With r²SCAN, we obtain for the Σ5 (740)/(810)[001] asymmetric tilt grain boundary in fcc Rh a d_min(Rh-Rh) of 2.38 Å.